Calculated properties

BaIn2Sr [P4/mmm] | DFT (LDA) | calculated band gap: 0.0 eV
Br2CsK [R-3m] | DFT-PBEsol | total (electronic + ionic) dielectric constant: 6